compound  space group  method  remark  energy of mixing from AgGaS2 and AgInS2 in the R-3m structure [meV/atom]
Ag₃InGa₂S₆  C2/m  r²SCAN+D3(BJ)-ATM  doubtful: it includes the strain energy of another functional's geometry  7.821